When SrRhHgGa2 in P4/mmm is calculated with SevenNet-0 (machine-learned potential), the mean atomic volume is 25.3 Å³/atom.
When BaTiO3 in P3m1 is calculated with PBEsol, the static relative permittivity is 33.1. In the lab, BaTiO3 (perovskite) shows a static permittivity of 1700 (ceramic, 298 K, at 2200 Hz).